Task: estimate the r2SCAN meta-GGA result for hexagonal CHf2P [No. 194].
Answer: spin polarisation of the current, negative for the minority spin 0.00 %, lowest plasma frequency of any direction 2.22 eV, highest plasma frequency of any direction 5.37 eV, resistivity times mean free path 13.8 10⁻¹⁶ Ω m², resistivity times mean free path, along the best axis 10.0 10⁻¹⁶ Ω m² and resistivity times mean free path, along the worst axis 61.0 10⁻¹⁶ Ω m²

Q: What does r²SCAN+rVV10 give for rhombohedral I2TeY2 [No. 166]?
A: The spin polarisation of the current, negative for the minority spin is 0.00 %, the root-mean-square Fermi velocity is 5.07 10⁵ m/s, the lowest plasma frequency of any direction is 0.41 eV, the resistivity times mean free path is 29.6 10⁻¹⁶ Ω m², the resistivity times mean free path, along the best axis is 19.9 10⁻¹⁶ Ω m² and the plasma frequency along a is 3.80 eV.

Task: estimate the r2SCAN meta-GGA result for tetragonal Se4Ti5 [No. 87].
Answer: spin polarisation of the current, negative for the minority spin 0.00 %, lowest plasma frequency of any direction 1.40 eV, highest plasma frequency of any direction 1.45 eV, resistivity times mean free path 46.0 10⁻¹⁶ Ω m², resistivity times mean free path, along the best axis 44.4 10⁻¹⁶ Ω m² and resistivity times mean free path, along the worst axis 49.8 10⁻¹⁶ Ω m²

Q: What does r²SCAN+rVV10 give for trigonal LiSb4Se7 [No. 164]?
A: The spin polarisation of the current, negative for the minority spin is 0.00 %, the root-mean-square Fermi velocity is 3.03 10⁵ m/s, the lowest plasma frequency of any direction is 0.96 eV, the resistivity times mean free path is 56.8 10⁻¹⁶ Ω m², the resistivity times mean free path, along the best axis is 42.3 10⁻¹⁶ Ω m² and the resistivity times mean free path, along the worst axis is 180.8 10⁻¹⁶ Ω m².

Task: estimate the r²SCAN+rVV10 result for tetragonal LiSe4Sn3 [No. 139].
Answer: spin polarisation of the current, negative for the minority spin 0.00 %, root-mean-square Fermi velocity 5.78 10⁵ m/s, lowest plasma frequency of any direction 2.53 eV, resistivity times mean free path 25.7 10⁻¹⁶ Ω m², resistivity times mean free path, along the best axis 21.1 10⁻¹⁶ Ω m² and resistivity times mean free path, along the worst axis 45.5 10⁻¹⁶ Ω m²

Q: What does r2SCAN meta-GGA give for hexagonal CGaHf2 [No. 194]?
A: The spin polarisation of the current, negative for the minority spin is 0.00 %, the lowest plasma frequency of any direction is 2.07 eV, the highest plasma frequency of any direction is 5.00 eV, the resistivity times mean free path is 18.5 10⁻¹⁶ Ω m², the resistivity times mean free path, along the best axis is 13.7 10⁻¹⁶ Ω m² and the resistivity times mean free path, along the worst axis is 62.8 10⁻¹⁶ Ω m².

Task: estimate the r²SCAN+rVV10 result for kotulskite (palladium monotelluride) [No. 194].
Answer: spin polarisation of the current, negative for the minority spin 0.00 %, root-mean-square Fermi velocity 6.35 10⁵ m/s, lowest plasma frequency of any direction 5.08 eV, resistivity times mean free path 11.3 10⁻¹⁶ Ω m², resistivity times mean free path, along the best axis 8.1 10⁻¹⁶ Ω m² and resistivity times mean free path, along the worst axis 14.1 10⁻¹⁶ Ω m²

Q: What does r²SCAN+rVV10 give for monoclinic In2Sc3Te6 [No. 12]?
A: The spin polarisation of the current, negative for the minority spin is 0.00 %, the root-mean-square Fermi velocity is 4.17 10⁵ m/s, the lowest plasma frequency of any direction is 1.84 eV, the resistivity times mean free path is 50.6 10⁻¹⁶ Ω m², the resistivity times mean free path, along the best axis is 41.6 10⁻¹⁶ Ω m² and the resistivity times mean free path, along the worst axis is 61.3 10⁻¹⁶ Ω m².

Q: What does r2SCAN meta-GGA give for tetragonal Au4In2Pd [No. 139]?
A: The spin polarisation of the current, negative for the minority spin is 0.00 %, the lowest plasma frequency of any direction is 4.37 eV, the highest plasma frequency of any direction is 7.59 eV, the resistivity times mean free path is 12.2 10⁻¹⁶ Ω m², the resistivity times mean free path, along the best axis is 9.7 10⁻¹⁶ Ω m² and the resistivity times mean free path, along the worst axis is 25.3 10⁻¹⁶ Ω m².

Task: estimate the r2SCAN meta-GGA result for orthorhombic Al10Fe2La [No. 63].
Answer: spin polarisation of the current, negative for the minority spin 0.00 %, lowest plasma frequency of any direction 1.63 eV, highest plasma frequency of any direction 2.42 eV, resistivity times mean free path 33.2 10⁻¹⁶ Ω m², resistivity times mean free path, along the best axis 24.1 10⁻¹⁶ Ω m² and resistivity times mean free path, along the worst axis 43.5 10⁻¹⁶ Ω m²

Task: estimate the r2SCAN meta-GGA result for tetragonal trinickel phosphide.
Answer: spin polarisation of the current, negative for the minority spin 0.00 %, lowest plasma frequency of any direction 2.04 eV, highest plasma frequency of any direction 3.49 eV, resistivity times mean free path 17.4 10⁻¹⁶ Ω m², resistivity times mean free path, along the best axis 10.2 10⁻¹⁶ Ω m² and resistivity times mean free path, along the worst axis 26.9 10⁻¹⁶ Ω m²

Q: What does r2SCAN meta-GGA give for hexagonal C3GaTa4 [No. 194]?
A: The spin polarisation of the current, negative for the minority spin is 0.00 %, the lowest plasma frequency of any direction is 3.69 eV, the highest plasma frequency of any direction is 4.20 eV, the resistivity times mean free path is 17.0 10⁻¹⁶ Ω m², the resistivity times mean free path, along the best axis is 15.7 10⁻¹⁶ Ω m² and the resistivity times mean free path, along the worst axis is 20.5 10⁻¹⁶ Ω m².

Task: estimate the r2SCAN meta-GGA result for Hf2Se [P63/mmc].
Answer: spin polarisation of the current, negative for the minority spin 0.00 %, lowest plasma frequency of any direction 1.62 eV, highest plasma frequency of any direction 2.50 eV, resistivity times mean free path 34.2 10⁻¹⁶ Ω m², resistivity times mean free path, along the best axis 28.9 10⁻¹⁶ Ω m² and resistivity times mean free path, along the worst axis 53.9 10⁻¹⁶ Ω m²

Task: estimate the r2SCAN meta-GGA result for rhombohedral In2Ti3 [No. 166].
Answer: spin polarisation of the current, negative for the minority spin 0.00 %, lowest plasma frequency of any direction 1.85 eV, highest plasma frequency of any direction 1.95 eV, resistivity times mean free path 36.5 10⁻¹⁶ Ω m², resistivity times mean free path, along the best axis 34.4 10⁻¹⁶ Ω m² and resistivity times mean free path, along the worst axis 37.6 10⁻¹⁶ Ω m²

Q: What does r2SCAN meta-GGA give for MgPd5P [P4/mmm]?
A: The spin polarisation of the current, negative for the minority spin is 0.00 %, the lowest plasma frequency of any direction is 3.89 eV, the highest plasma frequency of any direction is 4.84 eV, the resistivity times mean free path is 18.4 10⁻¹⁶ Ω m², the resistivity times mean free path, along the best axis is 13.7 10⁻¹⁶ Ω m² and the resistivity times mean free path, along the worst axis is 22.3 10⁻¹⁶ Ω m².

Q: What does r2SCAN meta-GGA give for Na6Tl3In [P21/m]?
A: The spin polarisation of the current, negative for the minority spin is 0.00 %, the lowest plasma frequency of any direction is 2.05 eV, the highest plasma frequency of any direction is 3.84 eV, the resistivity times mean free path is 29.5 10⁻¹⁶ Ω m², the resistivity times mean free path, along the best axis is 18.2 10⁻¹⁶ Ω m² and the resistivity times mean free path, along the worst axis is 52.8 10⁻¹⁶ Ω m².

Task: estimate the r²SCAN+rVV10 result for rhombohedral NdTe8W6 [No. 148].
Answer: spin polarisation of the current, negative for the minority spin 0.00 %, root-mean-square Fermi velocity 1.66 10⁵ m/s, lowest plasma frequency of any direction 1.04 eV, resistivity times mean free path 49.5 10⁻¹⁶ Ω m², resistivity times mean free path, along the best axis 27.7 10⁻¹⁶ Ω m² and resistivity times mean free path, along the worst axis 81.3 10⁻¹⁶ Ω m²

Q: What does r2SCAN meta-GGA give for tetragonal Cu2NbNi5 [No. 139]?
A: The spin polarisation of the current, negative for the minority spin is 0.00 %, the lowest plasma frequency of any direction is 2.75 eV, the highest plasma frequency of any direction is 3.60 eV, the resistivity times mean free path is 19.5 10⁻¹⁶ Ω m², the resistivity times mean free path, along the best axis is 16.7 10⁻¹⁶ Ω m² and the resistivity times mean free path, along the worst axis is 21.3 10⁻¹⁶ Ω m².

Q: What does r2SCAN meta-GGA give for orthorhombic GeIrZr [No. 62]?
A: The spin polarisation of the current, negative for the minority spin is 0.00 %, the lowest plasma frequency of any direction is 2.54 eV, the highest plasma frequency of any direction is 3.39 eV, the resistivity times mean free path is 18.9 10⁻¹⁶ Ω m², the resistivity times mean free path, along the best axis is 15.2 10⁻¹⁶ Ω m² and the resistivity times mean free path, along the worst axis is 24.7 10⁻¹⁶ Ω m².

Q: What does r2SCAN meta-GGA give for trigonal C2HfTa3 [No. 164]?
A: The spin polarisation of the current, negative for the minority spin is 0.00 %, the lowest plasma frequency of any direction is 2.82 eV, the highest plasma frequency of any direction is 3.37 eV, the resistivity times mean free path is 22.5 10⁻¹⁶ Ω m², the resistivity times mean free path, along the best axis is 18.0 10⁻¹⁶ Ω m² and the resistivity times mean free path, along the worst axis is 25.6 10⁻¹⁶ Ω m².

Task: estimate the r²SCAN+rVV10 result for trigonal AsSb4Te7 [No. 164].
Answer: spin polarisation of the current, negative for the minority spin 0.00 %, root-mean-square Fermi velocity 3.67 10⁵ m/s, lowest plasma frequency of any direction 1.45 eV, resistivity times mean free path 44.9 10⁻¹⁶ Ω m², resistivity times mean free path, along the best axis 37.8 10⁻¹⁶ Ω m² and resistivity times mean free path, along the worst axis 72.2 10⁻¹⁶ Ω m²

Q: What does r2SCAN meta-GGA give for hexagonal InNTi2 [No. 194]?
A: The spin polarisation of the current, negative for the minority spin is 0.00 %, the lowest plasma frequency of any direction is 3.22 eV, the highest plasma frequency of any direction is 3.39 eV, the resistivity times mean free path is 17.2 10⁻¹⁶ Ω m², the resistivity times mean free path, along the best axis is 15.2 10⁻¹⁶ Ω m² and the resistivity times mean free path, along the worst axis is 18.4 10⁻¹⁶ Ω m².

Q: What does r2SCAN meta-GGA give for tetragonal CoIn8Sc2 [No. 123]?
A: The spin polarisation of the current, negative for the minority spin is 0.00 %, the lowest plasma frequency of any direction is 3.03 eV, the highest plasma frequency of any direction is 4.73 eV, the resistivity times mean free path is 18.5 10⁻¹⁶ Ω m², the resistivity times mean free path, along the best axis is 15.5 10⁻¹⁶ Ω m² and the resistivity times mean free path, along the worst axis is 30.2 10⁻¹⁶ Ω m².

Task: estimate the r2SCAN meta-GGA result for WC-type SeZr.
Answer: spin polarisation of the current, negative for the minority spin 0.00 %, lowest plasma frequency of any direction 0.99 eV, highest plasma frequency of any direction 1.18 eV, resistivity times mean free path 173.5 10⁻¹⁶ Ω m², resistivity times mean free path, along the best axis 156.1 10⁻¹⁶ Ω m² and resistivity times mean free path, along the worst axis 183.8 10⁻¹⁶ Ω m²